Simulation summary

Within RPBE//r2SCAN+rVV10, the reaction O-H* + SiMe3(NHSiMe3) + MeNH2 → O-SiMe3* + SiMe3(NH2) + MeNH2 (first ligand exchange) on (101)-oriented alpha-cristobalite SiO2 with a silanol number of 4.9 OH/nm2 (all single silanols) (1.63 nm² supercell) (remark: not checked against measurements) is found to have a co-adsorption energy of both molecules before reaction (negative if bound) of -0.10 eV, a reaction energy (from the separated reactants to the separated products) of -0.52 eV and a reaction energy (from the separated reactants to the separated products, at the best site found) of -0.51 eV.

The etch step (*N)Si(OH)3 + H2O(g) + H2O(g) → *NH + H2O(g) + Si(OH)4(g) (H2O breaking the last Si-N back bond, with a second H2O as the proton's relay; once the site has reacted with 2 H2O) on amorphous Si3N4 with 4.3 NH2 and 4.3 NH per nm² (at the Si that starts bonded to O at 1.63, O at 1.64, O at 1.64 and N at 1.71 Å, whose 1.71 Å bond breaks, 1.16 nm² cell) was studied in rev-vdW-DF2//r2SCAN+rVV10 (remark: not checked against measurements; one patch of a glass that a learned potential made; one site of one small amorphous model; the surface is metastable, as it has a lower form), where its co-adsorption energy of both molecules before reaction (negative if bound) equals -1.17 eV.